Calculations on H2 adsorbed on a full inhibitor layer of ethanol (bound by EtOH → C2H5O* + ½ H2; 6.7 per nm²) on clean (100)-oriented TiN surface (1.78 nm² supercell) with optB88-vdW//r2SCAN+rVV10 (remark: r2SCAN+rVV10 missed its lab check on layers' densities and losses) yield a molecular ΔE<sub>ads</sub> (negative for binding) of 0.03 eV.